Computed values

- α-Al2O3, Mo substitutional on Al, charge +1, spin 1, about C1 symmetry, nucleus: Mo with 6 O at 1.94 to 2.05 Å, part of the defect and with the most spin: HSE06 hybrid DFT (remark: not checked against measurements) ⁹⁵Mo nuclear quadrupole coupling constant -9.08 MHz, electric field gradient asymmetry parameter 0.56
- wurtzite AlN [P63mc], Mo on Al's site, charge -1, spin 2, about C1 symmetry, nucleus: Mo with 4 N at 2.11 to 2.18 Å, part of the defect and with the most spin: DD-PBE0 on HSE06 geometries (remark: not checked against measurements) ⁹⁵Mo nuclear quadrupole coupling constant -11.7 MHz
- rutile SnO2 [P42/mnm, tetragonal], Mo substitutional on Sn, charge +1, spin 1/2, about D2h symmetry, nucleus: Mo with 6 O at 1.94 to 1.99 Å, part of the defect and with the most spin: HSE06 hybrid DFT (remark: not checked against measurements; the sign means little, as η is near 1) ⁹⁵Mo nuclear quadrupole coupling constant -5.17 MHz, electric field gradient asymmetry parameter 0.96
- 4H-SiC, Mo substitutional on Si, 4H polytype, charge +1, spin 1/2, on the quasi-cubic site of Si, about Cs symmetry, nucleus: Mo with 4 C at 1.97 to 2.01 Å, part of the defect and with the most spin: r2SCAN on HSE06 geometries (remark: not checked against measurements) ⁹⁵Mo nuclear quadrupole coupling constant -4.79 MHz
- bixbyite In2O3, Mo substitutional on In paired with a N substitutional on O, charge +1, spin 1/2, on the In site with 6 O at a mean 2.19 Å, about C1 symmetry, nucleus: Mo with 1 N at 1.76 Å and 5 O at 1.99 to 2.21 Å, part of the defect and with the most spin: PBEsol on HSE06 geometries (remark: not checked against measurements; not a gapped ground state in this method) ⁹⁵Mo nuclear quadrupole coupling constant -2.09 MHz